First-principles data

r²SCAN+rVV10 predicts that GdRb3P2S8 (P21, #4) has a volume magnetization μ_0M of 0.22 T. r²SCAN gives ReZnSr2O6 (I4/m, #87) a volume magnetization μ_0M of 0.094 T and a spin polarization of the density of states at the Fermi level of 100 %. r²SCAN predicts that Gd6RuSi2S14 (P3) has a volume magnetization μ_0M of 0.34 T. r²SCAN predicts that Ti2PaCeO8 (I-4, #82) has a volume magnetization μ_0M of 0.077 T.